DFT results

Nb2W5 (R-3m), (0001) surface, 6.4 Å film by r²SCAN+SOC => surface energy 3.80 J m⁻²
CaAuAs (P63mc), (11-20) surface, 4.4 Å film by HISS (remark: doubtful: it includes the strain energy of another functional's geometry) => surface energy 0.87 J m⁻²
α-La₂WO₆ (100) surface, 11.0 Å film by PET-OMAD-S (machine-learned potential) => surface energy 0.56 J m⁻²
tetragonal Co-Pd-Al compound CoPd₄Al₅ (110) surface (P4/mmm, #123), 4.2 Å film by r²SCAN (remark: doubtful) => surface energy 1.50 J m⁻²
cubic Ni-Cu-Al compound NiCuAl₂ (110) surface (Fm3̄m, #225), 10.3 Å film by DFT-LDA (remark: doubtful: it includes the strain energy of another functional's geometry) => surface energy 1.58 J m⁻²
tetragonal Nb-Rh-Au compound NbRhAu (110) surface (I4mm, #107), 4.7 Å film by WC (remark: doubtful: it includes the strain energy of another functional's geometry) => surface energy 1.68 J m⁻²
LaYNiCu (Amm2), (010) surface, 7.5 Å film by HSE (remark: doubtful: it includes the strain energy of another functional's geometry) => surface energy 1.03 J m⁻²
orthorhombic Nb-Rh-Pt compound NbRhPt₃ (001) surface (Cmcm, #63), 7.7 Å film by r²SCAN => surface energy 2.46 J m⁻²
monoclinic lithium titanium oxide Li₂TiO₃ (010) surface (C2/c, #15), 12.8 Å film by rigid-ion Morse (force field) => surface energy 2.11 J m⁻²
monoclinic cobalt manganese sulfide CoMnS₃ (100) surface (P2₁/m, #11), 11.3 Å film by PET-OMat-S (machine-learned potential) => surface energy 0.54 J m⁻²
orthorhombic Ti-Pt compound TiPt₅ (100) surface (Cmmm, #65), 9.7 Å film by HSE (remark: doubtful: it includes the strain energy of another functional's geometry) => surface energy 2.29 J m⁻²
monoclinic strontium zirconium palladium telluride SrZrPdTe₃ (010) surface (P2₁/m, #11), 8.2 Å film by BEEF-vdW (remark: doubtful: it includes the strain energy of another functional's geometry) => surface energy 0.56 J m⁻²
tetragonal Hf-Ti-Rh compound Hf₂TiRh₃ (101) surface (P4/mmm, #123), 8.8 Å film by HSE (remark: doubtful: it includes the strain energy of another functional's geometry) => surface energy 2.15 J m⁻²
orthorhombic iron antimonide FeSb₂ (010) surface (Pnnm, #58), 12.9 Å film by GGA-PBEsol (remark: doubtful) => surface energy 1.23 J m⁻²
In5Sn2Bi4 (P2/m), (100) surface, 8.3 Å film by GGA-PBEsol => surface energy 0.37 J m⁻²
monoclinic Pt-Cu-Ga compound Pt₄CuGa (110) surface (C2/m, #12), 10.8 Å film by r²SCAN+SOC => surface energy 1.79 J m⁻²
Ca6PdAu5 (Cmmm), (010) surface, 15.1 Å film by SevenNet-0 (machine-learned potential) => surface energy 0.40 J m⁻²
AuSn3Sb (P21/c), (001) surface, 5.9 Å film by r²SCAN => surface energy 0.35 J m⁻²
tetragonal Ba-Ga compound BaGa (100) surface (I4/mmm, #139), 3.7 Å film by GGA-PBEsol => surface energy 0.71 J m⁻²
VCoAs (Pnma), (001) surface, 10.3 Å film by GGA-PBEsol => surface energy 2.29 J m⁻²
GaAl2PAs2 (Immm), (100) surface, 7.2 Å film by vdW-DF-cx (remark: doubtful: it includes the strain energy of another functional's geometry) => surface energy 0.88 J m⁻²
monoclinic vanadium tantalum niobium carbide V₂TaNb₂C₅ (100) surface (C2/m, #12), 13.3 Å film by HSE (remark: doubtful: it includes the strain energy of another functional's geometry) => surface energy 3.12 J m⁻²
tetragonal Nb-Mo compound NbMo₈ (110) surface (I4/mmm, #139), 20.0 Å film by HSE (remark: doubtful: it includes the strain energy of another functional's geometry) => surface energy 3.31 J m⁻²
Sb2OS2 (Cmc21), (100) surface, 3.9 Å film by r²SCAN => surface energy 0.18 J m⁻²
hexagonal Mg-Au-Ga compound MgAu₂Ga (101̄0) surface (P6₃/mmc, #194), 7.6 Å film by r²SCAN+SOC (remark: doubtful: it includes the strain energy of another functional's geometry) => surface energy 1.27 J m⁻²
VPt7 (I4/mmm), (100) surface, 9.7 Å film by DFT-LDA (remark: doubtful: it includes the strain energy of another functional's geometry) => surface energy 2.79 J m⁻²
hexagonal hafnium zinc carbide Hf₂ZnC (101̄0) surface (P6₃/mmc, #194), 8.4 Å film by PET-MAD-S 1.6 (machine-learned potential) => surface energy 2.34 J m⁻²
hexagonal silver nickel sulfide AgNiS₂ (112̄0) surface (P6₃/mmc, #194), 5.0 Å film by HSE (remark: doubtful: it includes the strain energy of another functional's geometry) => surface energy 0.37 J m⁻²
rhombohedral B₄PAs₂Sb (112̄0) surface (R3m, #160), 3.4 Å film by r²SCAN+rVV10 => surface energy 1.15 J m⁻²
tetragonal UAsTe (100) surface (P4/nmm, #129), 8.1 Å film by r²SCAN => surface energy 0.94 J m⁻²
monoclinic cobalt silicide CoSi (100) surface (P2₁/c, #14), 7.6 Å film by HSE (remark: doubtful: it includes the strain energy of another functional's geometry) => surface energy 2.48 J m⁻²
cubic V-Ir compound V₃Ir (110) surface (Fm3̄m, #225), 10.5 Å film by GAM (remark: doubtful: it includes the strain energy of another functional's geometry) => surface energy 3.18 J m⁻²